Calculated properties

monoclinic WVLiO6 in No. 8
functional: DFT-r2SCAN
average volume per atom: 11.6 A^3/atom

tetragonal Ta2Sc2N in No. 129
functional: DFT-r2SCAN
magnetization M: 0.01 μ_B/atom

triclinic PdNiBa2O5 in No. 2
functional: r²SCAN+U
density ρ: 6.21 g cm⁻³
decomposition energy (negative if stable): 46 meV per atom

ScTiOsO6 in P312
functional: r²SCAN+U
highest magnetic moment on any atom: 1.32 μ_B
saturation magnetisation μ_0M_s: 0.00 T
magnetic energy difference ΔE = E_other − EFM (lowest-energy other order): -33 meV per magnetic atom

hexagonal Au5Ge3F in No. 189
functional: DFT-r2SCAN
heat of formation: -0.11 eV atom⁻¹

rhombohedral ZrAl2NiN4 in No. 160
functional: DFT-r2SCAN
remark: the magnetic order is undecided
highest magnetic moment on any atom: 1.49 μ_B
saturation magnetisation μ_0M_s: 0.27 T
magnetic energy difference ΔE = E_other − EFM (lowest-energy other order): 0.0 meV per magnetic atom

tetragonal NiBi2SrSe5 in No. 127
functional: DFT-r2SCAN
calculated band gap Eg: 0.00 eV

monoclinic Ga3InO6 in No. 8
functional: DFT-r2SCAN
average volume per atom: 11.4 A^3/atom

tetragonal BeCu2O3 in No. 119
functional: a study of an altermagnet's splitting in HSE06 (with r²SCAN+U's k-mesh correction)
remark: from a coarse k-mesh
HSE06-calculated average altermagnetic (AM) splitting of opposite-spin bands: 0.346 eV

trigonal SnCu6 in No. 143
functional: DFT-r2SCAN
average volume per atom: 14.4 A^3/atom

rhombohedral Sc4As3(0001) in No. 166
functional: r²SCAN+rVV10
surface energy per unit area: 1.00 J/m^2

monoclinic TiScMnO5 in No. 14
functional: r²SCAN+U
average volume per atom: 10.9 A^3/atom

monoclinic GeSi2P4 in No. 12
functional: r²SCAN+rVV10
average volume per atom: 21.3 A^3/atom

rhombohedral silver orthovanadate in No. 160
functional: DD-r²SCANH with spin-orbit coupling
calculated band gap Eg: 2.44 eV

hexagonal MoTe in No. 176
functional: r²SCAN+rVV10
density ρ: 7.05 g cm⁻³
decomposition energy (negative if stable): 3 meV per atom
cohesive energy of the solid: 4.50 eV atom⁻¹
Fermi-level density of states: 0.38 per eV per atom

rhombohedral Ag3V4Ba3 in No. 160
functional: DFT-r2SCAN
highest magnetic moment on any atom: 1.98 μ_B
saturation magnetisation μ_0M_s: 0.18 T
spin polarization ratio at the Fermi energy (absolute value): 24 %

tetragonal CdHgPt2 in No. 123
functional: DFT-HSE06
calculated band gap Eg: 0.00 eV

BaMn2N2 in I4/mmm
functional: DFT-r2SCAN
magnetic energy difference ΔE = E_other − EFM (lowest-energy other order): -670 meV per magnetic atom

Ni2Pd3Au in Amm2
functional: DFT-r2SCAN
remark: the magnetic order is undecided
magnetization M: 0.43 μ_B/atom

Li2GeS3 in Cc
functional: r²SCANh
ΔE_rxn for hydrolytic decomposition yielding H2S: -0.03 eV per H₂O

tetragonal GaCuMn2 in No. 123
functional: DFT-r2SCAN
noncollinear stabilization energy relative to the most stable collinear configuration: 0.0 meV per magnetic atom
stabilisation energy of non-collinear magnetic order at fixed crystal structure: 0.0 meV per magnetic atom
energy lowering from the most stable planar or collinear to a non-coplanar spin structure: 0.0 meV per magnetic atom
energy gain of the lowest magnetic state found (collinear or noncollinear) over the trial's own order: 0.0 meV per magnetic atom
resultant moment per magnetic site with spin orientations relaxed: 0.00 μ_B
magnetization allowing for noncollinear spins: 0.00 T

monoclinic HfCu2O5 in No. 12
functional: DFT-r2SCAN
density ρ: 6.81 g cm⁻³
decomposition energy (negative if stable): 277 meV per atom
cohesive energy of the solid: 5.08 eV atom⁻¹
Fermi-level density of states: 0.18 per eV per atom

monoclinic Ta2Ag2Se5 in No. 14
functional: r²SCAN+rVV10
remark: the magnetic order is undecided
highest magnetic moment on any atom: 0.39 μ_B
saturation magnetisation μ_0M_s: 0.09 T
spin polarization ratio at the Fermi energy (absolute value): 30 %
magnetic energy difference ΔE = E_other − EFM (lowest-energy other order): 0.0 meV per magnetic atom

rhombohedral magnesium ferrite in No. 166
functional: DFT-r2SCAN
heat of formation: -1.98 eV atom⁻¹
experiment: MgFe2O4 (magnesioferrite, Fd-3m): formation enthalpy = -1440 kJ/mol, or -2.1323 eV/atom (298 K)